{"compound": "zinc selenide (ZnSe2)", "space_group": "P-42_1m, tetragonal", "method": "DFT-HSE06", "calculated bandgap [eV]": 2.1}